* Zn15Pd2La2 (space group R-3m): r²SCAN electrons per atom (filled shells, La 5d) 3.1, band centre from the Fermi level (filled shells, La 5d) -2.07 eV, electrons per atom (filled shells, La 4f) 0.2, band centre from the Fermi level (filled shells, La 4f) -1.68 eV, electrons per atom (filled shells, Pd 4d) 9.5, band centre from the Fermi level (filled shells, Pd 4d) -3.06 eV
* Sc6As5S (space group C2/m): r²SCAN electrons per atom (filled shells, Sc 3d) 1.8, band centre from the Fermi level (filled shells, Sc 3d) -3.08 eV, electrons per atom (filled shells, As 4s) 1.6, band centre from the Fermi level (filled shells, As 4s) -11.21 eV, electrons per atom (filled shells, As 4p) 4.1, band centre from the Fermi level (filled shells, As 4p) -3.11 eV
* Li2GeAt4 (space group C2/m): r²SCAN+rVV10 hole mass (at 11° from a) 0.50 m_e, hole mass (along b) 0.90 m_e, hole mass (at 11° from the normal to the ab plane) 1.8 m_e
* W3Ta4Ti4 (space group C2/m): r²SCAN mean Bader charge (Ti) 0.99 e, mean Bader charge (Ta) -0.11 e, mean Bader charge (W) -1.17 e
* HgScC2O6 (space group P-1): r²SCAN bulk over shear modulus 2.39, longitudinal sound speed 5.01 km/s, transverse sound speed 2.60 km/s, mean sound speed 2.91 km/s, Debye temperature 375 K, minimum lattice thermal conductivity 1.1 W/(m K)
* CsAgI2 (space group I4/mcm): r²SCAN+rVV10 mean electron effective mass 0.34 electron masses
* Zn6PdNiBa2 (space group Fm-3m): r²SCAN absorption of a small sphere in water (400 to 700 nm) 15 μm²/μm³, absorption of a small sphere in water (700 to 1350 nm) 8.7 μm²/μm³
* PaTl3Br7 (space group Cm): r²SCAN+rVV10 electron mass (at 13° from the normal to the bc plane) 23 m_e, electron mass (at 13° from c) 33 m_e, electron mass (along b) 46 m_e